First-principles data

## Ir [Fm-3m], cleavage through a sheet of interstitial B in the (111) plane, 3.91 B per nm² or 1 per 4 primitive cells of the plane, neutral cell, cut between atomic planes 2.22 Å apart
PBEsol on rescaled r²SCAN geometries results
remark: not checked against measurements
W_sep(with B) − W_sep(pure) per B atom for rigid cleavage: -0.87 eV
ideal cleavage strength (rigid separation, estimated at the opening where the r2SCAN stress peaks): 38.3 GPa
relative change in maximum cleavage stress with respect to the pristine crystal, estimated at the separation where the r²SCAN traction peaks: -14.3 %